Computed values

r²SCAN predicts that YSc₂ (C2/m, no. 12) has a shear modulus of 29.8 GPa, a modulus of elasticity in tension of 74.4 GPa, a Poisson coefficient of 0.25, a mass per unit volume of 3.57 g/cm3, a bulk modulus of 48.7 GPa and a universal anisotropy index (5G_V/G_R + K_V/K_R − 6) of 0.21.